| crystal | symmetry | case | method | computed lowest direct bandgap [eV] | experiment |
|---|---|---|---|---|---|
| InGa2N3 | P3m1, #156 | - | HSE | 1.568 | - |
| AgZnAsO4 | I-4 | -0.75% biaxial strain in the (001) plane | HSE | 3.369 | - |
| Ba2ZnTeO6 | Fm-3m, #225 | - | HSE06@PBE | 2.448 | - |
| LaZrN2I | P21/m, #11 | pressure: 2 GPa | mTASK | 3.322 | - |
| C5H3ClN2O2 | P1, #1 | pressure: 6 GPa | r2SCAN+D3(BJ) | 2.627 | - |
| Li2CdSnBr6 | R3, #146 | under biaxial strain of +1.5% in the (10-10) plane | GGA-PBEsol | 2.566 | - |
| ordered In0.2Ga0.8As | R3m, #160 | - | HISS | 1.164 | In0.2Ga0.8As (alloy, F-43m): band gap = 1.13 eV (film, 300 K, direct, epitaxial single crystal on (100) GaAs, n = 1e17 to 1e18 cm-3, electroreflectance) |
| ZrSn2S4Se2 | P3m1, #156 | pressure: 2 GPa | rSCAN | 1.453 | - |
| BaScCuTe3 | Cmcm, #63 | - | TASK | 1.149 | - |
| SrCuYSe3 | P21/m, #11 | cell parameters taken from SrCuBiSe3 | HSE | 1.620 | - |
| KNa2BiBr6 | R3, #146 | under biaxial strain of +1.6% in the (0001) plane | DFT-LDA | 3.533 | - |
| BaSrS2O8 | R-3, #148 | cell parameters taken from BaSrSe2O8 | r2SCAN+D3(BJ) | 6.408 | - |